First-principles data

Formula  Space group  Case  Functional  Remark  Result  lab value
Sn5GeSi3C  Cm  -  HSE06 hybrid DFT  -  atomic volume 25 A^3/atom  -
WAlO4  Cmmm  +1.2% (010) biaxial strain  HSE06 hybrid DFT  -  electronic density of states near the Fermi level (within about 0.2 eV) 0.059 states/eV per atom; E_strained − E_unstrained 5.545 meV atom⁻¹; avg. in-plane stress (+ = tension) 7.271 GPa  -
TiMoRuPt  Ama2  -  r2SCAN+SOC  -  electronic density of states near the Fermi level (within about 0.2 eV) 0.881 states/eV per atom  -
zinc-blende AlAs  F-43m  +1% biaxial strain in the (111) plane  HSE06 hybrid DFT  -  computed bandgap energy 2.1 eV  unstrained AlAs (cubic, F-43m): band gap 2.16 eV (indirect)
CaFe2Al3  P4/mmm  strained +3.38% in shear between [110] and [001]  MACE-MPA-0 (machine-learned potential)  -  E_strained − E_unstrained 4.067 meV atom⁻¹; τ 2.456 GPa  -
Na2ThAs2  P-3m1  -  r2SCAN+SOC  doubtful  mh* (harmonic average over directions) 0.492 m_e  -
CsMg2Cd2As3  Pmmm  -  DFT (PBEsol)  -  transverse acoustic velocity vT in polycrystalline form 1.947 km s⁻¹; Debye temperature from elastic constants 215.6 K  -
Mn2Pt3  I4/mmm  -  DFT-LDA  not the ground state; doubtful: it relaxed to a cell whose proportions differ from the given one's by over 8%  atomic volume 13 A^3/atom  -